Simulation summary

compound & symmetry & system & functional & remark & result & experiment \\
\hline
MgPbSeS & I41md & - & DFT-LDA & doubtful: it includes the strain energy of another functional's geometry & ΔE$_{f}$ -0.90 eV per atom & - \\
InPO4 & I41/amd & - & hybrid DFT (HSE06) & - & computed E$_{gap}$ 5.17 eV & InPO4 (Cmcm): band gap 3.8 eV \\
SiSn & P63mc & - & LDA+SOC & - & computed E$_{gap}$ 0.23 eV & - \\
TaCoRh2 & P4/mmm & - & MACE-MPA-0 (machine-learned potential) & - & bulk modulus 270 GPa & - \\
SrCaCd$_{4}$Se$_{6}$ & C2 & - & DFT (PBEsol) & doubtful & static dielectric constant ε$_{0}$ 44.2 & - \\
YIrAl & P$\bar{6}$2m & - & DFT (r2SCAN) & - & electronic DOS in a window of about ±0.2 eV centered on the Fermi energy 0.709 states/eV per atom & - \\
MgPt$_{3}$O$_{8}$ & R$\bar{3}$m & - & HSE06+D3(BJ) & - & ΔE$_{f}$ -0.57 eV per atom & - \\
HfSn2Se6 & R-3 & +1.2% uniaxial strain along [11-20] & rVV10 & - & cell volume per atom 27.0 Å3/atom & - \\
KLaO$_{2}$ & P6$_{3}$/mmc & - & SevenNet-l3i5 (machine-learned potential) & - & Voigt–Reuss–Hill shear modulus 31.09 GPa; polycrystalline Young's modulus (Hill) 80.81 GPa; C$_{11}$ 150.0 GPa; C$_{12}$ 57.76 GPa; C$_{13}$ 27.52 GPa; C$_{33}$ 100.8 GPa & - \\
BaNiCu2 & R3m & - & MGGAC & - & electronic DOS in a window of about ±0.2 eV centered on the Fermi energy 0.548 states/eV per atom; Fermi velocity averaged over the Fermi surface 4.848 10⁵ m/s & - \\
Hf$_{2}$Ti$_{3}$Rh & R$\bar{3}$m & - & DFT (r2SCAN) & - & bulk resistivity × MFP, c direction 13.76 10⁻¹⁶ Ω m² & - \\
SnBiO2Br & I4mm & - & DD-r²SCANH & - & computed lowest direct bandgap 2.807 eV & - \\